| formula | case | theory | remark | log10 of the reaction probability per collision from the gas (300 °C, if the layer doesn't block it) |
|---|---|---|---|---|
| the reaction Cu(hfac)(cod)* → Cu(hfac)* + cod* on Al-terminated θ-CuAl2(001) precovered with 13.7 H per nm² | 1.83 nm² cell, cod: 1,5-cyclooctadiene, hfac: hexafluoroacetylacetonate | harmonic transition-state theory on RPBE//rev-vdW-DF2 | the barrier may be too high, as the path starts above the reactants' lowest state; the surface itself rearranges; the layer rearranges into a higher form than its reference, and a lower one may exist; may include a further rebuilding of the surface; the path may rise further; any barrier to entering the layer is left out; only an estimate, as no saddle converged; may be too fast, as any rise to the separated fragments isn't counted; further bonds break past the saddle | -12.4 |
| the reaction HI* → H* + I* on Ir(111) precovered with 5.8 I per nm² | 1.03 nm² cell | harmonic transition-state theory on RPBE//rev-vdW-DF2 | any barrier to entering the layer is left out | -3.3 |
| BH3* → BH2* + H* on Ru(0001) with 3.1 nm⁻² of preadsorbed N,N'-dimethylacetamidinate | 1.59 nm² cell, Me-amd: N,N'-dimethylacetamidinate | harmonic transition-state theory on RPBE//rev-vdW-DF2 | any barrier to entering the layer is left out | 0.0 |
| surface reaction Al(CH3)3(ads) → Al(CH3)2(ads) + CH3(ads) on (CH3)3CN-covered Mo(110) (2.9 (CH3)3CN per nm²) | supercell area of 1.75 nm² | harmonic transition-state theory on r2SCAN+rVV10//rev-vdW-DF2 | the same calculation in rev-vdW-DF2 missed its lab check on clean surfaces' barriers; any barrier to entering the layer is left out; may be too fast, as any rise to the separated fragments isn't counted | -0.2 |
| CH3OH* → CH2OH* + H* on Rh(111) with 1.3 hfac ligands per nm² preadsorbed | 1.57 nm² cell, hfac: hexafluoroacetylacetonate | harmonic transition-state theory on optB88-vdW//rev-vdW-DF2 | the same calculation in rev-vdW-DF2 missed its lab check on clean surfaces' barriers; any barrier to entering the layer is left out | -0.7 |
| Al–CH3CH(CH2)CH3 bond scission in surface-bound Al(CH3CH(CH2)CH3)3, yielding Al(CH3CH(CH2)CH3)2* and CH3CH(CH2)CH3*, on Al/Ni-terminated NiAl(110) with a coadsorbed PF3 layer of 1.8 per nm² | supercell area of 1.64 nm² | harmonic transition-state theory on rev-vdW-DF2 | this method missed its lab check on clean surfaces' barriers; the saddle has no imaginary mode on a rigid slab; may be too fast, as any rise to the separated fragments isn't counted | 0.0 |
| reaction WOCl4* → WCl4* + O* on Si-terminated tetragonal WSi2(112) precovered with 4.8 CH3 per nm² | supercell area of 1.24 nm² | harmonic transition-state theory on r2SCAN+rVV10//rev-vdW-DF2 | the same calculation in rev-vdW-DF2 missed its lab check on clean surfaces' barriers; may be too fast, as any rise to the separated fragments isn't counted | -6.7 |
| reaction Ti(CH3)Cl3* → TiCl3* + CH3* on Al-terminated γ-TiAl(110) precovered with 3.7 CH3CH(CH2)CH3 per nm² | supercell area of 1.37 nm² | harmonic transition-state theory on optB88-vdW//rev-vdW-DF2 | the same calculation in rev-vdW-DF2 missed its lab check on clean surfaces' barriers; the saddle has no imaginary mode on a rigid slab; the layer rearranges into a higher form than its reference, and a lower one may exist; may include a further rebuilding of the surface; any barrier to entering the layer is left out; may be too fast, as any rise to the separated fragments isn't counted | -7.7 |